Simulation summary

clean RuAl(110) surface, surface Ru atom (bonded to H, 6 Al and 4 Ru; 0.1 Å above the adsorbate-free surface's top heavy atom; one of 2 alike) beside intact adsorbed GaEt3, surface coverage 1.00 nm⁻² by RPBE ΔSCF on r2SCAN+rVV10 geometries (remark: its lab check passed, but had no case like this; partly dissociated, with a bond stretched by over 18%; at best metastable, as a reacted form is lower) → ruthenium 3d5/2 core-electron binding energy shift (ΔCEBE) from the same level in the substrate -0.11 eV
InGaZnO4 (R3m) with S on 6.25% of the O sites (3.1×10²¹ cm⁻³), crystal with Ga and Zn in separate layers, periodic array of neutral dopants, site beside 1 Ga and 3 Zn, at the undoped r2SCAN lattice, site symmetry 3m, no spin-orbit coupling by HSE06 on r2SCAN geometries (remark: not checked against measurements; another form is close in energy, and other methods may prefer it) → shift of the valence band maximum on doping, referenced to the host atomic cores 0.611 eV, spectral weight retained by the valence band edge 56 %, fraction of the valence band edge state on sulfur 33 %, conduction-band shift ΔE_c relative to the undoped crystal, aligned at the host cores 0.161 eV, spectral weight P_Km(k) of the conduction band edge state 94 %, percentage contribution of sulfur to the conduction band minimum (CBM) 2.6 %
wurtzite-type GaN with lanthanum substituted on 16.7% of the cation sites, (0001) film, +1% biaxial strain, one Ga40La8N48 SQS, single-domain by LDA (remark: not checked against measurements) → stiffness coefficient C11 254 GPa, stiffness coefficient C12 119 GPa, stiffness coefficient C13 102 GPa, stiffness coefficient C33 278 GPa, stiffness coefficient C44 67 GPa
the gas-phase protolysis WF6 + HCl → WClF5 + HF by transition-state theory with Eckart tunneling on ωB97M-V//ωB97X-D3(BJ) (remark: this method missed its lab check on rates; part of the path wasn't followed, so the barrier may be higher) → log10 P_rxn (per collision, T = 100 °C, high-pressure limit) -18.6, log10 P_rxn (per collision, T = 200 °C, high-pressure limit) -15.4, log10 P_rxn (per collision, T = 300 °C, high-pressure limit) -13.3, log10 P_rxn (per collision, T = 400 °C, high-pressure limit) -11.8
GaAs, F-for-As substitution (F_As), ground-state configuration in each charge state by HSE → trap level E_t − E_v (0/2+) 0.57 eV, dε(+2/0)/dP, referenced to the VBM -69 meV/GPa, pressure dependence of the (+2/0) level depth below E_C, d(E_C − E_T)/dP 187 meV/GPa
pristine GaN(10-10), etch step *Ga + *NH2 + HCl(g) → *Ga-Cl + NH3(g) (HCl turning NH2 into NH3; once the site has reacted with 2 HCl), computational cell spanning 0.99 nm² in the surface plane by rev-vdW-DF2//r2SCAN+rVV10 (remark: not checked against measurements) → ΣE(isolated products) − ΣE(isolated reactants) 0.13 eV
bare Cu(111) slab, RuO4 adsorbed on a full inhibitor layer of 1-hexyne (bound by BuCCH → C6H9* + ½ H2; 6.1 per nm²), less one molecule per cell,, lateral cell area 1.48 nm², under 10 Pa of gas by transition-state theory on optB88-vdW//r2SCAN+rVV10 (remark: not checked against measurements; the inhibitors move aside, over an unknown barrier; with estimated vibrations) → log10 of the equilibrium fractional coverage by the intact molecule at 250 °C, ignoring reactions 0.0
Ta (space group Im-3m, cubic), substitutional Si (Ta site) at the 1/2⟨111⟩ dislocation of edge character, dislocation with b = 1/2⟨111⟩ lying along ⟨112⟩ in the (110) slip plane, defect–image distance 8.0 Å along the line by RPBE on PBEsol geometries (remark: the same calculation in r2SCAN missed its lab check) → binding energy to the dislocation (positive = attractive) 1.00 eV
Ta(NMe2)5 adsorbed on Si(100)-(2×1), with one H on each dimer atom, molecular adsorption, coverage 0.85 nm⁻² by r2SCAN+rVV10 (remark: not checked against measurements) → adsorption energy (negative if bound) -0.78 eV
2H-WS2 (space group P6_3/mmc, hexagonal), Nb-for-W substitution (Nb_W), 2H, expt. lattice, -1 charge state by r²SCAN → ⟨q_Bader⟩ over 6 S atoms at 2.4 Å from the defect centre -0.74 e, ⟨q_Bader⟩ over 6 W atoms at 3.2 Å from the defect centre 1.33 e, ⟨q_Bader⟩ over 3 S atoms at 4.0 Å from the defect centre -0.69 e
amorphous phase of InGaZnO4 (3 K/ps quench), O atom (bonded to 2 In and 1 Ga; 2.68 Å from the defect) at interstitial H (charge -1; as a hydroxyl; nearest metals Ga at 2.4 Å, Zn at 2.6 Å, Ga at 2.6 Å, In at 2.7 Å and In at 2.9 Å) by r²SCAN (remark: not checked against measurements; a learned potential made the glass; metals trap two of the electrons, and in HSE06 such forms are almost never as stable as charge +1; includes a lasting rearrangement of the glass; without the cell's charged background, about 0.2 eV higher per unit of positive charge; with the core hole its sign may differ) → initial-state O 1s core-level binding energy shift relative to the O average in the defect-free film 0.09 eV, initial-state chemical shift of the O 1s XPS binding energy from the same atom's defect-free value -0.10 eV
α-quartz SiO2, O-O pair (O_i–O_i), charge 0, spin 1, about C1 symmetry, nucleus: O with 1 O at 1.20 Å, part of the defect, 1.2 Å from the atom with the most spin by DD-PBE0 on HSE06 geometries → ¹⁷O A_iso -48.5 MHz, ¹⁷O axial hyperfine parameter b with A∥ = a + 2b 45.1 MHz, ¹⁷O quadrupole coupling constant -8.81 MHz, spin-up minus spin-down electron count in the atom's Voronoi cell 0.936 electrons
elementary step cyclo[CCCH2CH2CCHCH2CH2]* + O* -> cyclo[CCCH2CH2CCCH2CH2]* + OH* on the Ir(211) surface by r2SCAN+rVV10//rev-vdW-DF2 (remark: the same calculation in rev-vdW-DF2 missed its lab check; a much lower path may exist) → activation energy E_a (reference: reactants adsorbed separately) 2.17 eV
interstitial In in amorphous SiO2, mean of per-cell minimum-energy sites by DD-PBE0 on r2SCAN geometries (remark: not checked against measurements; a learned potential made the glass) → trap level E_t − E_v (+/3+) 2.78 eV, trap level E_t − E_v (0/+) 7.65 eV
superlattice built from repeated rutile TiO2/GeO2 (110) bilayers, 3 and 1 cation planes in turn, stress-free, space group Pmmm, the ideal rutile cell's axes a ≤ b by GGA-PBEsol (remark: the same calculation in r2SCAN+rVV10 missed its lab check; undoped rutile TiO2 comes out much too soft) → soft-mode frequency (E ∥ a) 78 1/cm, frequency of the soft mode polarized along b 78 1/cm, soft-mode frequency (E ∥ c) 40 1/cm, soft-mode share of the a-axis lattice permittivity 0.13, ratio of the soft-mode dielectric strength to the ionic permittivity along b 0.13, soft-mode fraction of the ionic dielectric tensor component ε_ion,cc 0.76
gaseous MoO2Cl(OMe), name: chloro(methoxo)dioxomolybdenum by binary-encounter-Bethe (BEB) theory on Hartree-Fock orbitals with an ωB97M-V threshold (remark: not checked against measurements; Hartree-Fock's electronic state may differ from DFT's) → electron-impact ionisation rate coefficient for Maxwellian electrons at kT = 2 eV 1.2e-16 m³/s, electron-impact ionisation rate coefficient for Maxwellian electrons at kT = 3 eV 1.4e-15 m³/s, electron-impact ionisation rate coefficient for Maxwellian electrons at kT = 5 eV 1.1e-14 m³/s, electron-impact ionisation rate coefficient for Maxwellian electrons at kT = 10 eV 7.2e-14 m³/s
[GaCl5]²⁻ anion in water, trigonal-bipyramidal coordination, total spin 0 by B3LYP-D4/C-PCM with no outer waters → d_min(Ga–Cl) 2.284 Å, max. Ga-Cl bond distance 2.447 Å
reaction Ti(O)H⁺(g) → TiH⁺(g) + O(g) by ωB97M-V//ωB97X-D3(BJ) (remark: not checked against measurements; unsure, as CCSD(T) disagrees) → D(0 K) 5.64 eV
gaseous Rh(MeCp) by ωB97X-D3(BJ) → dipole moment 1.52 D
gas-phase SeO2(OH)2 fragmentation yielding SeO2(OH) and OH by PBE0-D3(BJ)//ωB97X-D3(BJ) (remark: not checked against measurements) → bond strength (BDE, 0 K) 2.68 eV
a free-standing (-111) film of 5 cation layers cut from monoclinic (P21/c) ZrO2, with 1 × (3 O replaced by 2 N) on each face per 44 Å² cell by r2SCAN+rVV10 (remark: not checked against measurements) → eff. coordination no., cation layer 1 from the surface, avg. of both faces 5.4, eff. coordination no., cation layer 2 from the surface, avg. of both faces 6.8, eff. coordination no., cation layer 3 from the surface, avg. of both faces 6.7
rearranged form of amorphous Si3N4 with F and NH, after replacing 5.2 N per nm² by 3 F each, simulation cell with a 1.16 nm² cross-section parallel to the surface by RPBE//r2SCAN+rVV10 (remark: a rebuilt layer, which a real surface needn't reach; one patch of a glass that a learned potential made) → change in the vacuum level from the unmodified surface, with potentials aligned deep in the slab 1.28 eV
SiH3* → SiH2* + H* on Ni/Si-terminated NiSi(111) by harmonic transition-state theory on rev-vdW-DF2 (remark: this method missed its lab check on barriers) → base-10 logarithm of the forward reaction rate constant in s⁻¹ at 200 °C 8.4, base-10 logarithm of the forward reaction rate constant in s⁻¹ at 300 °C 9.1, base-10 logarithm of the forward reaction rate constant in s⁻¹ at 400 °C 9.5, log10 of the backward rate constant in site⁻¹ s⁻¹ at 300 °C and unit coverages 6.1
Ni3Li5N3 (space group P-62m, hexagonal) by r²SCAN → a-axis length 6.475 Å, lattice parameter c 3.4421 Å